Relaxed structures from a DFT study of interstitial Cu at the Te core of the Frank partial of interstitial type in CdTe (F-43m)

They can include metastable forms and reference structures, such as a clean host or a free molecule. Learned potentials proposed many of the starting structures, and made any amorphous part.

The defect in the dipole's cell (Cd312CuTe312, charge +3), relaxed in r2SCAN:
625
Lattice="24.1519 -24.6526 0.0031 23.9229 24.6526 -0.1369 0 0 18.5481" pbc="T T T"
Te 33.356 -8.491 -0.053
Cd 36.13 -7.967 -0.065
Cd 28.039 -7.113 -0.052
Te 36.064 -5.065 -0.084
Cd 38.876 -4.843 -0.054
Te 28.101 -4.258 -0.054
Cd 30.835 -3.447 -0.06
Te 30.887 -0.55 -0.075
Te 25.305 3.312 -0.07
Te 33.521 3.335 -0.096
Cd 28.018 4.24 -0.085
Te 19.861 7.145 -0.069
Te 28.032 7.09 -0.098
Cd 22.587 8.012 -0.084
Te 22.67 10.861 -0.095
Te 14.631 11.651 -0.058
Cd 17.409 12.191 -0.077
Te 17.381 15.026 -0.092
Te 14.686 -12.541 0.008
Te 30.627 -11.938 -0.046
Cd 33.395 -11.351 -0.048
Cd 17.247 -11.253 -0.011
Te 17.351 -8.403 -0.002
Cd 12.047 -8.179 0.015
Te 25.338 -8.008 -0.043
Cd 19.93 -7.161 -0.024
Te 12.224 -5.348 0.041
Te 19.955 -4.297 -0.021
Cd 22.632 -3.305 -0.035
Te 22.605 -0.448 -0.044
Cd 17.034 0.34 -0.012
Cd 25.324 0.462 -0.047
Te 17.015 3.341 0.007
Cd 19.745 4.266 -0.047
Te 11.853 8.564 0.007
Cd 14.69 8.781 -0.043
Cd 11.817 5.809 0.273
Cd 37.086 -0.254 0.697
Te 8.056 1.569 1.963
Cd 40.571 -1.43 2.124
Cd 45.496 2.391 2.114
Cd 34.554 8.689 2.131
Te 40.241 -5.8 2.228
Cd 43.01 -5.189 2.192
Te 43.167 -2.379 2.162
Cd 7.951 -1.214 2.17
Cd 13.537 -0.99 2.211
Cd 29.486 0.453 2.241
Te 40.504 1.368 2.172
Cd 5.352 2.411 2.156
Te 29.432 3.307 2.236
Te 12.859 4.113 2.209
Cd 32.109 4.3 2.239
Te 37.392 4.549 2.214
Cd 15.644 4.609 2.235
Cd 39.981 5.777 2.176
Cd 7.681 6.117 2.244
Te 23.955 7.078 2.236
Te 32.1 7.188 2.199
Cd 26.656 8.016 2.224
Cd 18.592 8.229 2.249
Te 26.72 10.863 2.209
Te 18.636 11.088 2.244
Te 34.684 11.53 2.167
Cd 21.37 11.861 2.224
Cd 29.383 11.884 2.195
Te 21.405 14.699 2.21
Te 29.442 14.736 2.184
Cd 24.097 15.597 2.194
Cd 32.026 15.932 2.185
Cd 16.081 16.023 2.226
Te 24.094 18.432 2.174
Cd 26.747 19.409 2.171
Cd 24.11 23.222 2.151
Te 24.201 -23.261 2.256
Te 21.382 -19.451 2.284
Te 29.193 -19.436 2.258
Cd 24.008 -18.422 2.28
Te 16.009 -16.068 2.316
Te 31.919 -15.733 2.264
Te 23.954 -15.6 2.282
Cd 18.611 -14.9 2.294
Cd 26.611 -14.637 2.272
Te 34.683 -12.342 2.299
Te 18.656 -12.07 2.296
Cd 13.285 -11.752 2.32
Te 26.622 -11.809 2.279
Cd 21.269 -10.924 2.286
Cd 29.322 -10.95 2.275
Te 37.422 -9.036 2.26
Te 21.313 -8.076 2.286
Te 29.341 -8.112 2.273
Cd 15.939 -7.529 2.284
Cd 32.087 -7.406 2.264
Cd 23.983 -7.081 2.279
Te 8.191 -5.887 2.296
Cd 10.767 -4.676 2.339
Te 15.996 -4.662 2.259
Te 32.102 -4.53 2.267
Te 24.03 -4.229 2.272
Cd 34.889 -3.99 2.279
Cd 18.561 -3.391 2.301
Cd 26.733 -3.315 2.267
Te 2.826 -2.407 2.304
Te 34.743 -1.001 2.312
Te 18.492 -0.503 2.304
Te 26.767 -0.459 2.253
Cd 21.201 0.478 2.274
Te 21.164 3.337 2.267
Cd 23.901 4.229 2.252
Te 15.838 7.519 2.262
Cd 13.336 12.743 2.256
Te 13.426 -8.911 2.354
Te 10.778 -1.819 2.369
Cd 10.533 9.485 2.355
Cd 37.76 1.835 2.641
Te 39 -2.079 4.39
Cd 36.802 -0.281 4.368
Cd 11.782 5.497 4.402
Cd 25.499 -22.24 4.53
Cd 38.888 -4.893 4.545
Te 6.826 -2.252 4.542
Cd 44.407 -1.426 4.504
Te 3.999 1.438 4.46
Te 44.349 1.379 4.478
Cd 8.922 2.426 4.476
Te 33.567 3.361 4.543
Te 41.402 5.055 4.486
Cd 35.86 5.18 4.52
Te 28.046 7.092 4.537
Te 35.934 7.999 4.49
Cd 30.714 8.119 4.518
Cd 38.487 9.306 4.485
Te 22.677 10.865 4.541
Te 30.761 10.984 4.513
Cd 25.368 11.798 4.526
Cd 33.302 12.304 4.502
Te 25.42 14.641 4.511
Cd 28.082 15.632 4.502
Cd 20.115 15.686 4.531
Te 20.128 18.51 4.52
Te 28.095 18.475 4.481
Cd 22.815 19.401 4.502
Te 22.872 22.231 4.482
Te 25.294 -19.418 4.59
Cd 20.092 -18.517 4.613
Cd 27.928 -18.436 4.581
Te 20.005 -15.713 4.614
Te 27.915 -15.619 4.587
Cd 30.6 -14.766 4.571
Cd 22.637 -14.652 4.605
Te 14.691 -12.517 4.632
Te 30.62 -11.947 4.593
Te 22.63 -11.821 4.608
Cd 33.379 -11.324 4.617
Cd 17.254 -11.239 4.603
Cd 25.3 -10.849 4.601
Te 9.503 -9.501 4.641
Te 33.346 -8.476 4.594
Te 17.347 -8.392 4.587
Te 25.337 -8.008 4.601
Cd 36.125 -7.983 4.591
Cd 19.937 -7.178 4.605
Cd 28.038 -7.113 4.597
Cd 6.779 -5.09 4.594
Te 36.066 -5.085 4.627
Te 19.978 -4.313 4.594
Te 28.097 -4.259 4.591
Cd 30.832 -3.452 4.594
Cd 22.651 -3.305 4.589
Cd 4.13 -1.38 4.592
Te 30.839 -0.552 4.586
Te 22.64 -0.449 4.572
Cd 17.153 0.468 4.637
Cd 25.358 0.464 4.569
Cd 41.719 2.269 4.556
Te 25.313 3.314 4.569
Te 16.981 3.39 4.56
Cd 28.024 4.241 4.559
Cd 19.744 4.273 4.575
Te 8.972 5.209 4.572
Te 19.862 7.149 4.57
Cd 22.59 8.015 4.556
Te 11.841 8.331 4.609
Cd 14.648 8.75 4.562
Te 14.596 11.615 4.574
Cd 17.375 12.173 4.559
Te 17.361 15.012 4.553
Cd 12.024 -8.14 4.673
Te 12.131 -5.287 4.733
Cd 14.685 -3.967 4.657
Te 14.615 -1.073 4.777
Cd 33.479 0.446 4.77
Te 11.654 1.726 4.839
Cd 11.155 -1.097 4.976
Cd 37.787 2.009 5.607
Cd 40.465 -1.365 6.68
Cd 42.975 -5.17 6.829
Te 43.064 -2.353 6.795
Te 7.675 1.446 6.765
Te 40.289 1.4 6.804
Cd 45.601 2.394 6.785
Cd 32.113 4.314 6.837
Te 37.376 4.492 6.797
Cd 39.933 5.785 6.767
Te 32.094 7.197 6.844
Cd 34.551 8.689 6.849
Te 26.724 10.87 6.844
Te 34.682 11.527 6.835
Cd 29.388 11.891 6.83
Te 21.41 14.69 6.844
Te 29.446 14.746 6.822
Cd 24.102 15.592 6.832
Cd 32.024 15.961 6.81
Te 24.119 18.428 6.815
Cd 26.773 19.409 6.8
Cd 24.162 23.239 6.777
Te 24.307 -23.243 6.89
Te 21.402 -19.453 6.927
Te 29.199 -19.401 6.908
Cd 24.024 -18.419 6.911
Te 15.994 -16.061 6.937
Te 31.902 -15.711 6.901
Te 23.969 -15.597 6.919
Cd 18.598 -14.894 6.925
Cd 26.629 -14.632 6.912
Te 34.688 -12.398 6.91
Te 18.639 -12.062 6.928
Te 26.636 -11.801 6.917
Cd 21.257 -10.927 6.926
Cd 29.335 -10.928 6.912
Te 37.423 -9.062 6.899
Te 21.301 -8.078 6.927
Te 29.379 -8.085 6.911
Cd 15.984 -7.647 6.94
Cd 32.127 -7.34 6.913
Cd 23.971 -7.081 6.917
Te 8.165 -5.85 6.938
Te 40.209 -5.781 6.884
Te 16.114 -4.788 6.929
Te 32.178 -4.456 6.905
Te 24.016 -4.229 6.915
Cd 34.934 -3.709 6.903
Cd 18.625 -3.396 6.921
Cd 26.72 -3.317 6.908
Te 2.876 -2.404 6.901
Cd 8.028 -1.336 6.908
Cu 13.14 -1.016 6.868
Te 35.124 -0.736 6.903
Te 18.581 -0.506 6.906
Te 26.736 -0.462 6.906
Cd 29.444 0.443 6.902
Cd 21.275 0.491 6.897
Cd 5.034 2.446 6.864
Te 21.164 3.347 6.896
Te 29.436 3.302 6.875
Cd 23.901 4.235 6.885
Cd 15.916 4.565 6.939
Cd 7.705 6.152 6.897
Te 23.964 7.083 6.872
Te 15.806 7.502 6.899
Cd 26.665 8.023 6.853
Cd 18.582 8.221 6.886
Cd 10.533 9.41 6.903
Te 18.628 11.077 6.875
Cd 21.366 11.851 6.858
Cd 13.333 12.722 6.899
Cd 16.076 16.039 6.872
Cd 13.29 -11.778 6.958
Te 13.434 -8.94 6.972
Te 12.985 4.674 7.042
Cd 10.711 -4.586 7.073
Te 12.023 2.073 7.549
Te 10.78 -1.763 7.641
Cd 9.213 2.515 8.804
Te 14.702 -1.03 8.903
Te 39.056 -2.016 9.075
Cd 44.395 -1.411 9.094
Cd 33.552 0.437 9.144
Te 44.267 1.397 9.061
Cd 41.638 2.366 9.083
Te 41.375 5.129 9.097
Te 35.984 7.843 9.124
Cd 38.49 9.269 9.132
Cd 33.274 12.339 9.138
Cd 28.077 15.624 9.143
Te 20.138 18.52 9.133
Te 28.076 18.465 9.131
Cd 22.821 19.421 9.123
Te 22.87 22.252 9.083
Cd 25.472 -22.226 9.249
Te 25.291 -19.407 9.235
Cd 20.094 -18.505 9.239
Cd 27.924 -18.425 9.23
Te 20 -15.7 9.244
Te 27.923 -15.611 9.234
Cd 30.612 -14.76 9.235
Cd 22.636 -14.652 9.235
Te 30.626 -11.942 9.231
Te 22.63 -11.822 9.242
Cd 33.393 -11.354 9.228
Cd 25.299 -10.848 9.233
Te 33.354 -8.494 9.222
Te 25.335 -8.007 9.233
Cd 36.128 -7.971 9.209
Cd 28.036 -7.112 9.223
Te 36.062 -5.069 9.191
Cd 38.874 -4.844 9.219
Te 28.1 -4.257 9.223
Cd 14.697 -3.924 9.195
Cd 30.833 -3.447 9.215
Cd 22.647 -3.305 9.239
Te 6.763 -2.295 9.229
Cd 4.085 -1.404 9.239
Te 30.883 -0.55 9.201
Te 22.622 -0.447 9.238
Cd 17.195 0.45 9.21
Cd 25.339 0.465 9.23
Te 3.948 1.414 9.225
Te 25.308 3.315 9.206
Te 33.518 3.338 9.178
Cd 28.021 4.244 9.189
Cd 19.774 4.28 9.228
Cd 35.867 4.974 9.152
Te 9.07 5.252 9.19
Te 28.034 7.093 9.177
Te 19.865 7.155 9.205
Cd 22.593 8.018 9.19
Cd 30.699 8.115 9.162
Cd 14.689 8.776 9.236
Te 22.674 10.867 9.18
Te 30.753 10.984 9.151
Te 14.629 11.645 9.216
Cd 25.368 11.792 9.164
Cd 17.407 12.188 9.197
Te 25.417 14.634 9.152
Te 17.38 15.023 9.182
Cd 20.133 15.697 9.161
Te 14.684 -12.544 9.279
Cd 17.253 -11.275 9.262
Te 9.49 -9.478 9.271
Te 17.362 -8.427 9.27
Cd 12.043 -8.192 9.299
Cd 19.937 -7.173 9.251
Te 12.197 -5.352 9.34
Cd 6.766 -5.128 9.277
Te 19.971 -4.307 9.256
Te 17.026 3.378 9.28
Te 11.856 8.535 9.273
Cd 11.846 5.773 9.518
Cd 37.064 -0.249 9.934
Te 8.074 1.56 11.27
Te 43.162 -2.38 11.432
Cd 40.565 -1.431 11.395
Cd 13.548 -1.065 11.361
Te 40.5 1.366 11.444
Cd 5.369 2.408 11.446
Cd 45.498 2.391 11.389
Cd 39.978 5.774 11.449
Cd 34.553 8.687 11.406
Te 34.682 11.527 11.441
Te 24.099 18.433 11.447
Cd 26.753 19.411 11.449
Cd 24.129 23.22 11.416
Te 24.203 -23.263 11.531
Te 31.926 -15.752 11.536
Cd 26.61 -14.638 11.548
Cd 29.32 -10.95 11.548
Te 37.42 -9.04 11.533
Te 29.339 -8.112 11.546
Cd 32.086 -7.408 11.539
Te 40.24 -5.802 11.5
Cd 43.009 -5.19 11.465
Te 32.1 -4.532 11.541
Cd 26.731 -3.315 11.544
Cd 8.016 -1.225 11.498
Te 26.763 -0.459 11.537
Cd 29.481 0.453 11.518
Te 21.164 3.336 11.548
Te 29.429 3.307 11.511
Te 12.86 4.101 11.484
Cd 23.901 4.23 11.528
Cd 32.106 4.3 11.514
Te 37.39 4.544 11.487
Te 5.056 5.214 11.527
Cd 7.706 6.094 11.525
Te 23.956 7.079 11.511
Te 32.099 7.188 11.473
Te 15.839 7.516 11.54
Cd 26.657 8.018 11.499
Cd 18.592 8.229 11.528
Te 26.722 10.865 11.484
Te 18.637 11.088 11.519
Cd 21.37 11.862 11.5
Cd 29.385 11.888 11.471
Cd 13.334 12.738 11.531
Te 21.407 14.7 11.484
Te 29.447 14.741 11.461
Cd 24.099 15.598 11.468
Cd 32.031 15.943 11.469
Cd 16.079 16.021 11.5
Te 21.383 -19.451 11.559
Cd 24.011 -18.423 11.554
Te 16.007 -16.07 11.589
Te 23.952 -15.601 11.556
Cd 18.609 -14.899 11.573
Te 34.684 -12.355 11.568
Te 18.652 -12.069 11.582
Cd 13.284 -11.762 11.594
Te 26.62 -11.81 11.553
Cd 21.265 -10.925 11.563
Te 13.424 -8.923 11.632
Te 21.31 -8.076 11.568
Cd 15.954 -7.581 11.567
Cd 23.98 -7.08 11.556
Te 8.207 -5.875 11.58
Te 16.032 -4.72 11.557
Te 24.027 -4.228 11.554
Cd 34.888 -3.991 11.553
Cd 18.572 -3.393 11.569
Te 2.848 -2.405 11.563
Te 34.741 -1.003 11.583
Te 18.493 -0.502 11.567
Cd 21.205 0.476 11.551
Cd 15.637 4.607 11.552
Cd 10.54 9.47 11.621
Cd 10.775 -4.631 11.669
Te 10.827 -1.788 11.771
Cd 37.753 1.826 11.899
Cd 36.8 -0.286 13.634
Te 39 -2.081 13.665
Te 3.997 1.441 13.737
Te 44.344 1.378 13.748
Cd 11.779 5.483 13.684
Te 22.872 22.231 13.741
Cd 25.499 -22.237 13.805
Cd 30.604 -14.77 13.836
Cd 38.887 -4.894 13.818
Te 6.814 -2.253 13.827
Cd 44.407 -1.427 13.77
Cd 25.34 0.462 13.85
Cd 41.714 2.269 13.828
Cd 8.976 2.369 13.799
Te 25.308 3.311 13.846
Te 16.968 3.377 13.849
Te 33.564 3.358 13.816
Cd 28.019 4.238 13.835
Te 41.401 5.055 13.76
Cd 35.857 5.177 13.793
Te 19.859 7.144 13.846
Te 28.043 7.089 13.812
Cd 22.587 8.011 13.831
Te 35.934 7.995 13.764
Cd 30.712 8.116 13.794
Cd 14.645 8.748 13.841
Cd 38.487 9.303 13.76
Te 22.675 10.862 13.815
Te 30.76 10.981 13.787
Te 14.595 11.614 13.849
Cd 25.366 11.795 13.801
Cd 17.374 12.172 13.834
Cd 33.301 12.301 13.777
Te 25.419 14.639 13.785
Te 17.361 15.012 13.826
Cd 28.08 15.63 13.778
Cd 20.114 15.686 13.804
Te 20.127 18.51 13.792
Te 28.094 18.472 13.756
Cd 22.814 19.401 13.773
Te 25.299 -19.415 13.862
Cd 20.09 -18.517 13.885
Cd 27.936 -18.44 13.851
Te 20.003 -15.712 13.891
Te 27.918 -15.622 13.858
Cd 22.635 -14.651 13.879
Te 14.692 -12.52 13.907
Te 30.622 -11.95 13.862
Te 22.628 -11.821 13.884
Cd 33.381 -11.329 13.886
Cd 17.252 -11.233 13.892
Cd 25.298 -10.85 13.875
Te 9.504 -9.506 13.919
Te 33.347 -8.48 13.865
Te 17.343 -8.386 13.894
Te 25.335 -8.008 13.877
Cd 36.125 -7.984 13.864
Cd 19.931 -7.169 13.884
Cd 28.036 -7.114 13.872
Cd 6.778 -5.085 13.875
Te 36.066 -5.086 13.9
Te 19.966 -4.304 13.879
Te 28.094 -4.26 13.868
Cd 14.679 -3.942 13.919
Cd 30.829 -3.455 13.868
Cd 22.64 -3.303 13.869
Cd 4.13 -1.376 13.866
Te 14.581 -1.085 13.918
Te 30.832 -0.555 13.861
Te 22.619 -0.447 13.862
Cd 17.094 0.432 13.896
Cd 19.727 4.265 13.856
Te 8.975 5.17 13.855
Te 11.84 8.323 13.88
Cd 12.025 -8.143 13.955
Te 12.138 -5.304 14.033
Cd 33.472 0.442 14.041
Te 11.718 1.766 14.195
Cd 11.584 -1.084 14.385
Cd 37.783 2.005 14.869
Cd 40.468 -1.364 15.951
Te 7.667 1.394 16.049
Cd 39.93 5.784 16.04
Cd 24.145 23.24 16.043
Cd 42.975 -5.169 16.101
Te 43.067 -2.351 16.065
Te 40.283 1.4 16.076
Cd 5.061 2.448 16.133
Cd 45.594 2.394 16.056
Te 29.434 3.3 16.149
Cd 32.113 4.31 16.112
Te 37.376 4.487 16.069
Te 23.959 7.077 16.147
Te 32.094 7.194 16.119
Cd 26.66 8.017 16.128
Cd 34.551 8.686 16.123
Te 26.721 10.864 16.118
Te 18.629 11.079 16.149
Te 34.684 11.523 16.109
Cd 21.366 11.85 16.132
Cd 29.384 11.885 16.105
Te 21.408 14.689 16.117
Te 29.441 14.737 16.097
Cd 24.099 15.591 16.105
Cd 16.077 16.041 16.145
Cd 32.018 15.956 16.086
Te 24.112 18.426 16.088
Cd 26.767 19.408 16.072
Te 24.298 -23.242 16.16
Te 21.402 -19.453 16.198
Te 29.203 -19.399 16.182
Cd 24.023 -18.417 16.18
Te 15.994 -16.062 16.212
Te 31.904 -15.705 16.17
Te 23.971 -15.595 16.191
Cd 18.597 -14.891 16.203
Cd 26.632 -14.633 16.182
Te 34.689 -12.395 16.182
Te 18.639 -12.059 16.212
Cd 13.293 -11.781 16.234
Te 26.639 -11.802 16.188
Cd 21.256 -10.923 16.202
Cd 29.338 -10.929 16.181
Te 37.424 -9.059 16.173
Te 13.444 -8.945 16.248
Te 21.298 -8.074 16.204
Te 29.381 -8.086 16.183
Cd 15.964 -7.584 16.231
Cd 32.129 -7.342 16.185
Cd 23.968 -7.079 16.192
Te 8.158 -5.865 16.214
Te 40.21 -5.78 16.158
Te 16.067 -4.727 16.236
Te 32.178 -4.458 16.178
Te 24.011 -4.228 16.192
Cd 34.933 -3.707 16.174
Cd 18.591 -3.374 16.196
Cd 26.714 -3.319 16.183
Te 2.854 -2.405 16.163
Cd 8.075 -1.414 16.202
Te 35.119 -0.737 16.167
Te 18.512 -0.494 16.202
Te 26.729 -0.464 16.18
Cd 29.439 0.441 16.178
Cd 21.212 0.48 16.178
Te 21.15 3.341 16.173
Cd 23.887 4.228 16.161
Cd 15.902 4.559 16.236
Cd 7.708 6.158 16.16
Te 15.81 7.506 16.174
Cd 18.583 8.223 16.162
Cd 10.536 9.412 16.171
Cd 13.334 12.725 16.173
Te 12.976 4.739 16.35
Cd 10.682 -4.535 16.356
Te 10.738 -1.768 16.877
Te 12.02 2.156 16.9
Cd 9.216 2.537 18.033
Te 14.493 -0.876 18.23
Te 44.263 1.398 18.335
Te 39.063 -2.016 18.35
Cd 44.392 -1.41 18.367
Cd 33.559 0.432 18.415
Cd 41.634 2.367 18.354
Cd 35.869 4.973 18.425
Te 41.374 5.129 18.37
Te 35.986 7.842 18.398
Cd 30.699 8.112 18.436
Cd 38.49 9.271 18.408
Te 30.754 10.981 18.425
Cd 25.363 11.786 18.438
Cd 33.275 12.337 18.411
Te 25.409 14.628 18.425
Cd 28.069 15.617 18.413
Cd 20.133 15.699 18.434
Te 20.136 18.521 18.407
Te 28.061 18.455 18.403
Cd 22.818 19.422 18.397
Te 22.867 22.253 18.358
Cd 25.461 -22.219 18.518
Te 25.286 -19.401 18.507
Cd 20.093 -18.507 18.511
Cd 27.921 -18.424 18.498
Te 20.003 -15.703 18.517
Te 27.924 -15.609 18.506
Cd 30.611 -14.754 18.502
Cd 22.638 -14.652 18.507
Te 22.634 -11.822 18.513
Cd 25.303 -10.849 18.505
Te 9.495 -9.481 18.542
Cd 6.748 -5.13 18.54
Cd 14.642 -3.725 18.466
Te 6.678 -2.308 18.496
Cd 4.024 -1.395 18.514
Te 3.932 1.422 18.485
Te 9.05 5.269 18.47
